First-principles data

| formula | symmetry | case | theory | result |
|---|---|---|---|---|
| RbInSn2F6 | Fm-3m | - | HSE06 | calculated Eg^dir 2.35 eV |
| Rb2LiSbCl6 | P-3m1 | - | r2SCAN+rVV10 | ΔHf -1.79 eV/atom |
| Zr2BS MAX phase | - | - | PBEsol | isochoric thermal pressure coefficient γV at 300 K calculated with PBEsol 3.09 MPa/K; absolute value of the average CLTE at 300 K, calculated with PBEsol 6.8 10⁻⁶/K |
| Ba3UO6 | R-3 | temperature: 300 | Boltzmann equation in PET-OMat, on a structure that the potential relaxed and DFT didn't | isotropic average of the lattice thermal conductivity κl at 300 K from MLP-based BTE calculations 3.16 W/(m·K); lattice contribution to the thermal conductivity at 300 K, maximum over all directions (Boltzmann transport, machine-learnt potential) 3.25 W/(m·K); lowest directional lattice thermal conductivity at 300 K from the Boltzmann transport equation with a machine-learning interatomic potential 2.99 W/(m·K); κL,max/κL,min at 300 K (MLIP, BTE) 1.09; average lattice thermal conductivity without isotope scattering at 300 K from the Boltzmann transport equation with a machine-learned interatomic potential 3.16 W/(m·K); average phonon linewidth as a percentage of frequency at 300 K from a BTE calculation with a machine learning potential (MLP) 3.1 % |